Task: estimate the r2SCAN result for the calcium niobium vanadium oxide CaNbVO6 (Cm) (remark: doubtful).
Answer: effective mass of electrons 2.53 m_0

Task: estimate the r2SCAN result for LiNbO3-type ZnGeO3 (R3c) (+3.6% shear strain between [1-100] and [11-20]).
Answer: strain energy 4.729 meV/atom and shear stress τ 4.431 GPa

Task: estimate the PBEsol result for TaNO (I41md).
Answer: heat of formation -2.0 eV per atom

Task: estimate the PBEsol result for the lanthanum yttrium lithium sulfide La4YLiS8 (I-4).
Answer: orientationally averaged electronic relative permittivity ε_r,∞ 8.280, directionally averaged long-wavelength refractive index 2.877 and signed birefringence (n_ε − n_ω) 0.046

Q: What does HSE06 give for the Al-La-Y compound AlLa2Y (I-4m2)?
A: The mean atomic volume is 30 Å³ per atom.

Q: What does revTPSS give for the zirconium niobium aluminum carbide Zr3NbAl2C2 (P3m1)?
A: The mean density of states in a window of roughly ±0.2 eV centred on E_F is 0.375 states/eV per atom.

Task: estimate the PBEsol result for N2SiZn (R-3m) (remark: without LO-TO splitting).
Answer: highest-frequency Γ mode without LO–TO splitting 722 cm-1

Q: What does LDA give for CGeSi2 (I-42d) ((001) biaxial strain, ε = -0.75%)?
A: The strain energy is 1.278 meV/atom and the average in-plane stress (tensile positive) is -1.864 GPa.